Sb2Se2Te (space group R-3m), 2D slab, number of layers: 1
functional: PBEsol+D3
calculated electronic band gap: 0.80 eV

SrTe2O6 (space group Cmcm)
functional: MACE-MPA-0 (machine-learned potential)
maximum zone-centre vibrational frequency of the computational cell: 771.9 cm^-1

ScAl3O6 (space group R3)
functional: PBEsol
cell volume per atom: 9.2 Å³/atom

Sr4In2PN (space group Amm2)
functional: PET-OMat-S (machine-learned potential)
lowest ω_opt(Γ) (< 0 if imaginary): 32.71 cm^-1

Hf2ZrSe3Te3 (space group Cm), As_Te (next to 3 Hf), x_As = 16.7%
functional: PBE+D3(BJ)
remark: doubtful: the average over energy may be far from the value at the Fermi level itself, and can even change the other way
density of states within about 0.4 eV of the Fermi energy: 0.257 states/eV per atom

CaZn2Sb2 (space group P-3m1), Vac_Ca⁰, 30 atoms per supercell
functional: PBEsol
mean outward NN displacement Δr around the defect: -0.126 Å
maximum host-atom displacement: 0.127 Å

LiMnAs (space group P4/nmm), neutral Li-on-As antisite, 24-atom cell
functional: PBEsol
density of states within about 0.4 eV of the Fermi energy: 0.544 states/eV per atom
spin polarization around the Fermi energy: -1.58 %
total magnetization of the cell: 14.49 μB
max. atomic spin moment m_s: 2.338 μB

Cd4Se3S (space group Pm-3m)
functional: PBEsol
density of states within about 0.4 eV of the Fermi energy: 0.139 states/eV per atom

SiO2 (silica) (space group Pna21), (010) slab, 7.1 Å thick layer
functional: r2SCAN
EA: 3.91 eV
lab value: SiO2 (amorphous): electron affinity = 0.9 eV (298 K)

Mn2Fe2Pt5Ni7 (space group P2)
functional: PBE
calculated electronic band gap: 0.00 eV

ScF3 (space group Pm-3m)
functional: PBE
cell length a: 4.063 Å
crystallographic density D_x: 2.524 g/cm^3
mean nearest-neighbor separation: 2.032 Å
average distance between Sc and its 6 nearest neighbours: 2.032 Å
lab value: a = 4.01 Å (cubic, A-site-vacant perovskite), density = 2.5 g/cm³

ordered WSe0.25S1.75 (space group R3m)
functional: PBE+D3(BJ)
ΔH_f: -0.91 eV atom⁻¹

ordered HfSe1.5S0.5 (space group Cm), 2D slab, N = 3 layers
functional: r2SCAN+rVV10
remark: doubtful
IP: 5.85 eV

orthorhombic iron tetraboride, (001) slab, 6.0 Å thick layer
functional: r2SCAN
remark: doubtful: it includes the strain energy of another functional's geometry
specific surface energy: 2.62 J/m²

Ga5AlP6 (space group P3m1), neutral Ga vacancy (site 1 of 5), 48-atom cell
functional: PBEsol
max. atomic spin moment m_s: 0.181 μB

bcc strontium
functional: PBE+D3
remark: doubtful
directionally averaged bare plasma frequency: 2.525 eV